| compound | case | theory | remark | result |
|---|---|---|---|---|
| near-interfacial V_Si center in a Si<sub>2</sub>N<sub>2</sub>O-on-Si(001) stack | 3.5 Å into the Si from interface 2, at a site bonded to 4 Si, Fermi level at the VBM of Si, against Si | HSE06 | one site in one model; includes a wider rearrangement of the stack; not checked against measurements | E^f (q = -2) 4.36 eV |
| F_O in a-In<sub>2</sub>O<sub>3</sub> | at an O site originally bonded to In at 2.12 Å, In at 2.15 Å, In at 2.17 Å, In at 2.47 Å, Fermi level at the conduction band minimum, against ½F2 and ½O2 | HSE06 | a learned potential made the glass; not checked against measurements; one site in one model; includes a lasting rearrangement of the glass | defect formation energy E^f[X^q] for q = +1 -1.78 eV |